{"compound": "aqueous silicon nitride etch step in which water breaks the Si-N bond of the model cluster Si(OH)3-NHSiH3 with the help of ethylene diamine", "system": "3 further explicit waters, etchant at 1 mol/L, associative path", "method": "ωB97M-V/SMD//B3LYP-D4", "remark": "this method missed its lab check", "G(product complex) − G(separated reactants) at 25 °C [kJ mol⁻¹]": -10.1}